First-principles data

Fr3Rb2AgSbP (R3m) | GGA-PBEsol | formation enthalpy -0.3 eV/atom
CsKCuBrCl6 (P42/mmc) | HSE | formation enthalpy -1.0 eV/atom
Pt8Ag (I4/mmm) | GGA-PBEsol | formation enthalpy 0.0 eV/atom
C4H15B11Br6Sn (P-1) | PBEsol+D3(BJ) (remark: doubtful: it includes the strain energy of another functional's geometry) | formation enthalpy -0.3 eV/atom